Calculated properties

r2SCAN+rVV10 predicts that the etch step *TiCl2 + *O + HF(g) + HF(g) → *TiCl2-F + *O-H + HF(g) (HF splitting its H-F bond over TiCl2 and O, with a second HF as the proton's relay) on chlorinated (110) surface of rutile TiO2 bearing 2.6 Cl/nm² at terminal sites and 2.6 Cl/nm² at bridging sites (site containing one Ti center with initial ligands O (1.83, 1.84, 1.96, 2.01 Å) and Cl (2.47, 2.50 Å), 1.15 nm² slab cell) (remark: includes the strain of a crowded layer; sensitive to the slab's thickness; the saddle covers only a later part of the step) has a Ti-F separation at the saddle point (bond formed in the reaction) of 2.34 Å, a F-H separation at the saddle point (bond formed in the reaction) of 1.42 Å, an O-H separation at the saddle point (bond formed in the reaction) of 2.06 Å, a F-H distance at the transition state, a bond that the reaction breaks, shorter of two of 0.95 Å, a F-H distance at the transition state, a bond that the reaction breaks, longer of two of 0.99 Å and a lower bound on the magnitude of the transition-state imaginary frequency of 318 cm-1.

r2SCAN+rVV10 predicts that the etch step (*O)3TiF + HF(g) → (*O)2TiF2···*OH (HF adding across the Ti-O back bond; Ti in place of the reacting Si atom) on α-cristobalite SiO2(101) surface with 4.9 single silanols/nm² (periodic slab with a lateral area of 1.63 nm²) has a Ti-F distance at the transition state (a bond that the reaction forms) of 2.09 Å, a O-H distance at the transition state (a bond that the reaction forms) of 1.26 Å, a fluorine–hydrogen separation in the transition state for the bond that breaks of 1.10 Å and a TS imaginary frequency (lower bound) of 364 cm-1.

r2SCAN+rVV10 predicts that the etch step *TiF + *F → TiF2(g) (the Ti is an adatom, and takes F from the terrace) on Ti(0001) with 0.8×10¹⁴ F/cm² on its terrace (lateral cell area of 1.19 nm²) (remark: r2SCAN+rVV10's magnetism here may be an artefact) has a Ti-F separation at the saddle point (bond formed in the reaction) of 2.59 Å, a Ti-F distance at the transition state, a bond that the reaction breaks, shorter of two of 2.94 Å, a Ti-F distance at the transition state, a bond that the reaction breaks, longer of two of 4.07 Å and a lower bound on the magnitude of the transition-state imaginary frequency of 141 cm-1.